Computed values

Crystal; Space group; Case; Method; Remark; Result; experiment
YVNi4; No. 216; -; PBEsol+DMFT; not the ground state; "highest long-lived on-site d-electron moment in the paramagnetic (PM) phase 2.786 Bohr magnetons; maximum instantaneous local moment of a d shell 3.095 Bohr magnetons"; -
C8H7BrO2Ru; No. 2; -; rVV10; -; formation energy per atom -0.32 eV atom⁻¹; -
C10H22MnN4O16P4; No. 2; at 7.5 GPa; HSE06; -; net magnetization 0.09 μB per atom; -
HfZrSe10; No. 38; -2.4% biaxial strain in the (001) plane; r2SCAN+D3(BJ); -; "maximum first-shell bond length around hafnium 2.716 angstrom; lattice strain perpendicular to the (001) planes 0.811 %"; -
C7H5IO2; No. 4; at 4.5 GPa; rMGGAC; -; hole effective mass (harmonic mean over directions) 1.153 mₑ; -
O; I4/mmm; -; r2SCAN+D3(BJ); -; "lattice parameter along the a axis 2.350 angstrom; c lattice constant 7.584 angstrom; density 2.538 g/cc; mean nearest-neighbor separation 1.202 angstrom"; O (solid): density 1.568 g/cm³ (0 K)
Zr2IrRu3; No. 166; +0.75% biaxial strain in the (0001) plane; PBEsol; -; V/N 16.3 A^3/atom; -
Ca8Bi3SbO2; No. 38; -; PBEsol; -; hole effective mass (harmonic mean over directions) 0.195 mₑ; -
Hf2Si; I4/mcm; -1.5% uniaxial strain along [100]; HSE06; -; calculated E_gap 0.00 eV; -
MgHg4Zn2S7; Imm2; -; SevenNet-l3i5+D3(BJ) (machine-learned potential); -; formation energy per atom -0.57 eV atom⁻¹; -
Co3CuN; No. 221; -; HSE06; -; bulk elastic modulus 197 GPa; -
Pt4CuZn3; I4/mmm; -1.5% biaxial strain in the (110) plane; SOGGA; -; electronic density of states near the Fermi level (within about 0.2 eV) 0.273 states/eV per atom; -